DFT results

1. cubic Mn2CoIn in F-43m: MS-PBEl (remark: doubtful: it includes the strain energy of another functional's geometry) formation energy per atom -0.01 eV per atom
2. tetragonal BaRu2AsP in I4mm: PET-OMAD-S (machine-learned potential) formation energy per atom -0.82 eV per atom
3. MgSnH6 in P312: RPA@r2SCAN formation energy per atom 0.20 eV per atom
4. monoclinic Li2HgSiS3Se in Cc: PET-OMat-S (machine-learned potential) formation energy per atom -0.82 eV per atom